{"formula": "AsMnO3", "sg": "#107", "xc": "DFT (PBE)", "total magnetic moment per atom [μB/atom]": 0.2}
{"formula": "S2SeSn3", "sg": "#71", "xc": "PET-OMAD-S (machine-learned potential)", "mean atomic volume [Å3/atom]": 25}
{"formula": "ClLaS4Sc2", "sg": "#123", "xc": "PET-MAD-S 1.6 (machine-learned potential)", "remark": "without LO-TO splitting", "maximum zone-center phonon frequency (no LO-TO splitting) [cm⁻¹]": 334}
{"formula": "Nb4Se8V", "sg": "#194", "case": "P = 2 GPa", "xc": "DFT (PBEsol)", "mean atomic volume [Å3/atom]": 19}